With r2SCAN+rVV10, we obtain for the etch step (*Si)2(*SiF)SiF + MeOH(g) → (*Si)2(*SiF)Si(OCH3) + HF(g) (MeOH replacing F) on fluorine-passivated Si(100)-2×1 surface with one fluorine atom on each dimer atom (1.18 nm² cell) (remark: this method missed its lab check on barriers) an activation barrier relative to the adsorbed reactants of 0.86 eV, a transition-state energy minus the sum of the isolated reactant energies of 0.27 eV, a reverse activation energy relative to the adsorbed products of 0.73 eV and a largest forward energy span between any two states of the reaction profile, including desorption of 0.86 eV.

Calculations on wurtzite-structure Al0.75Sc0.25N containing 8.33 at.% magnesium and 8.33 at.% titanium relative to total cations (stress-free, one quasi-random Al28Sc12Ti4Mg4N48 cell, single domain) with DFT (LDA) (remark: not checked against measurements) yield a piezoelectric coefficient e33 of 2.99 C/m², a piezoelectric coefficient e31 of -0.78 C/m², a piezoelectric coefficient e15 of -0.24 C/m² and a clamped-film piezoelectric coefficient e31,f of -3.23 C/m².

Calculations on the near-interface indium dangling bond (backed by two arsenic atoms and one oxygen atom) in a stack of HfO2 on indium-terminated InAs(001) (0.3 Å into the InAs from interface 1, the upper cation-terminated (001) face of InAs against HfO2, total charge +1, reaction: In-H + H on an anion → bare In + H2) with HISS (remark: one path at one site in one model; an end point may not be fully relaxed; not checked against measurements) yield an initial-state energy relative to an isolated neutral dangling bond, gas-phase H2 and a hole at the valence-band maximum of InAs of -1.84 eV and an activated-complex energy relative to an isolated uncharged dangling bond, H2 in vacuum and a hole at the InAs valence-band top of -0.89 eV.

Calculations on Mo6 supported on trimethylsilylated α-cristobalite SiO2(101) with OSiMe3 and OH surface densities of 2.4 and 2.4 nm⁻², respectively with r2SCAN+rVV10 (remark: this method missed its lab check; reactions weren't searched for, so a lower one may exist) yield an energy of a surface-bond-breaking form relative to the ground-state intact form of -1.94 eV.

With r2SCAN+rVV10, we obtain for the reaction Al(acac)* + F* + Hacac(g) → Al(acac)2* + HF(g) at a top Al atom (originally bonded to 5 F) on α-AlF3(01-12) at its fivefold site (1.92 nm² cell) (remark: not checked against measurements; a state may be metastable) a ligand-uptake reaction energy of 0.32 eV.

With RPBE//r2SCAN+rVV10, we obtain for the reaction Al* + 3 F* + 2 SiCl4(g) → Al vacancy + AlFCl2(g) + 2 SiFCl3(g) at a top Al atom (originally bonded to 3 F and 3 O) on fluorinated α-Al2O3(0001) with 10.2 F/nm² (in a rebuilt form of the surface, 1.37 nm² cell) (remark: r2SCAN+rVV10 missed its lab check on which materials etch; the starting site has a lower form; the surface has many rebuilt forms, and lower ones may exist) a total reaction energy per atom removed of 2.32 eV.

With RPBE//r2SCAN+rVV10, we obtain for the reaction SiMe3(NMe2) → SiMe3* + NMe2* (with further changes of bonds; SiMe3(NMe2) = (dimethylamino)trimethylsilane) on bare C54 TiSi2(001) surface (1.57 nm² cell) (remark: r2SCAN+rVV10 missed its lab check on barriers; the slab has a lower form) a transition-state level, with the zero of energy at the separated reactants of 1.48 eV.

Calculations on a Ga atom (bonded to 5 O; 3.35 Å from the defect) at an O vacancy holding one H (charge +1; as H on metal; the missing O was bonded to 2 Ga and 2 Zn; nearest metals Zn at 1.8 Å, Zn at 2.0 Å, Ga at 2.5 Å, Zn at 3.0 Å and Ga at 3.0 Å) in amorphous gallium-zinc oxide (1:1 Ga:Zn) with DFT (r2SCAN) (remark: not checked against measurements; a learned potential made the glass; without the cell's charged background, about 0.2 eV higher per unit of positive charge; with the core hole its sign may differ) yield an initial-state Ga 1s core-level binding energy shift relative to the Ga average in the defect-free film of 0.23 eV and an initial-state gallium 1s core-electron binding energy minus that of the same atom without the defect of 0.09 eV.